Computed values

Pt3Ni2La (Cmmm) | GGA-PBE | formation energy per atom -0.60 eV per atom